First-principles data

K2TiBr4I2 (C2/m, #12) (at 6 gigapascals) was studied in WC (remark: doubtful), where its CBM effective mass equals 0.98 m0.
Ag2Cu5 (I4/mmm) (started as Immm) was studied in HSE06, where its ΔE_f equals 0.0 eV/atom.
InPbBi (Cm) was studied in PET-OMAD-S (machine-learned potential), where its minimum optical phonon frequency ω_min at the Γ point (imaginary modes negative) equals 14.82 cm-1.
CaCrIrGe2 (I-4m2) was studied in LDA, where its minimum optical phonon frequency ω_min at the Γ point (imaginary modes negative) equals 84.80 cm-1.
Ti3Si5Ge (C2, #5) was studied in HSE12, where its density of states within about 0.2 eV of the Fermi energy equals 0.297 states/eV per atom.
Within TM, γ-MgH2 (+0.8% uniaxial strain parallel to [010]) is found to have a hole effective mass (harmonic mean over directions) of 1.222 m0, a strain energy per atom of 0.072 meV per atom and a uniaxial stress (tension positive) of 0.520 GPa.
In2Al4P5Sb (P3m1, #156) ((10-10) in-plane biaxial strain of +1.5%) was studied in N12-SX, where its calculated electronic band gap equals 0.9 eV.
Within BLYP, chalcopyrite CdSiAs2 (I-42d, #122) (ε = +2% along [001], all other strain components zero) is found to have a calculated electronic band gap of 0.5 eV. When unstrained CdSiAs2 (chalcopyrite, I-42d) is measured, the band gap is 1.55 eV (at Γ).